[ωB97M-V//r2SCAN+rVV10] unfunctionalized hexagonal La2O3(0001), reaction La(acac)2* + Hacac(g) → La(acac)3* + H* (on O) at a top La atom (originally bonded to 6 O), 1.20 nm² cell (remark: not checked against measurements; a state may be metastable; crowded by its periodic images): reaction energy of the ligand's uptake = -2.33 eV
[scalar-relativistic r2SCAN] isolated neutral Cs–Pb diatomic system, lowest electronic state found, the interaction energy over the bare nuclei's repulsion (remark: not checked against measurements): screening function (0.9 Å apart) = 0.00854, screening function (1 Å apart) = 0.00607, screening function (1.1 Å apart) = 0.00435
[RPBE ΔSCF on r2SCAN+rVV10 geometries] clean (110) surface of molybdenum, surface Mo atom (bonded to 10 Mo, and to N of the adsorbate; 0.1 Å above the adsorbate-free surface's top heavy atom) beside intact adsorbed NMe3, coverage 0.89 per nm² (remark: its lab check passed, but had no case like this): core-level Mo 3d5/2 binding energy (from the Fermi level, calibrated to one measured line) = 227.79 eV, core-level Mo 3d5/2 binding-energy shift (relative to the substrate's own line) = -0.10 eV
[PBE0-D3(BJ)//ωB97X-D3(BJ)] gas-phase ion-pair formation e⁻ + CF3CH=CHF → CF3CCHF⁺ (rearranged) + H⁻ + e⁻, parent molecule: (E)-1,3,3,3-tetrafluoropropene (remark: not checked against measurements): thermochemical threshold energy at 0 K = 11.89 eV
[ωB97M-V//ωB97X-D3(BJ)] gaseous ZrH3⁻, triplet, anion of: zirconium trihydride (remark: the singlet is spin-contaminated, so the true gap may differ much; a ground state's spin is unsure): electronic energy of the singlet relative to the triplet = 0.09 eV
[DFT-r2SCAN] amorphous In-Ga-Zn oxide (In:Ga:Zn = 10:1:1), O atom (bonded to 4 In; 3.21 Å from the defect) at an O vacancy holding two H (charge +2; as one H on metal and a hydroxyl; the missing O was bonded to 4 In; nearest metals In at 2.1 Å, In at 2.2 Å, In at 2.3 Å, In at 2.3 Å and In at 3.4 Å) (remark: not checked against measurements; a learned potential made the glass; without the cell's charged background, about 0.2 eV higher per unit of positive charge; with the core hole its sign may differ): initial-state O 1s binding-energy shift (relative to its element's mean in the defect-free film) = 0.40 eV, initial-state O 1s binding-energy shift (relative to the same atom without the defect) = 0.13 eV
[DFT-r2SCAN] amorphous Ga-Zn oxide (Ga:Zn = 1:5), O atom (neighbours Zn at 1.84 Å (which has 3 O), Zn at 1.89 Å (4 O), Zn at 1.94 Å (4 O); 2.89 Å from the defect) at an O vacancy (charge 0; the missing O was bonded to 1 Ga and 2 Zn; nearest metals Ga at 1.6 Å, Zn at 1.7 Å, Zn at 2.4 Å, Zn at 2.8 Å and Zn at 2.8 Å) (remark: not checked against measurements; a learned potential made the glass; with the core hole its sign may differ): initial-state O 1s binding-energy shift (relative to its element's mean in the defect-free film) = -0.49 eV, initial-state O 1s binding-energy shift (relative to the same atom without the defect) = 0.45 eV
[DFT-PBEsol] volume diffusion of Mn in fcc Cu (remark: the same calculation in r2SCAN missed its lab check): activation energy including any defect formation = 2.03 eV
[DFT-HSE06] 4H-CSi, Ni interstitial (remark: a lower state may be missing; this method missed its lab check on levels): emission width at 300 K (electron capture at charge +1) = 0.46 eV
[rev-vdW-DF2 + harmonic transition-state theory] inward diffusion of C at the Ni/Si-terminated NiSi(111) surface, axes b < a < c, 1.3 C atoms/nm², from its most stable site on the surface to that up to 2.15 Å deep (remark: not checked against measurements; the saddle leads to a state with a displaced host atom): log10 of the rate constant in s⁻¹ (200 °C) = -3.9, log10 of the rate constant in s⁻¹ (300 °C) = -0.9, log10 of the rate constant in s⁻¹ (400 °C) = 1.2
[RPBE//r2SCAN+rVV10] (101) surface of α-cristobalite SiO2 with a single-silanol density of 4.9 nm⁻², etch step (*O)SiF3 + HCl(g) → *OH + SiClF3(g) (HCl breaking the last Si-O back bond), 1.63 nm² cell (remark: not checked against measurements): adsorption energy before reaction (negative if bound) = -0.05 eV, reaction energy (from the separated reactants to the separated products) = 0.22 eV, reaction energy (from the separated reactants to the adsorbed products, before desorption) = 0.35 eV, desorption energy of the gaseous product = -0.13 eV
[DD-PBE0 on HSE06 geometries] beta-Ga2O3, Mg at the Ga position complexed with a vacant O site, charge 0, spin 1/2, on the O site with 3 Ga at a mean 1.91 Å and the Ga site with 6 O at a mean 2.00 Å, about C1 symmetry, nucleus: O with 3 Ga at 1.84 to 1.95 Å, 1.85 Å from the atom with the most spin (remark: this charge is never the stable one): isotropic ¹⁷O hyperfine coupling a = -51.2 MHz, axial ¹⁷O hyperfine coupling b (A∥ = a + 2b) = -10.6 MHz, quadrupole coupling eQVzz/h of ¹⁷O = 6.69 MHz, net spin on the atom (in its Voronoi cell) = 0.064 electrons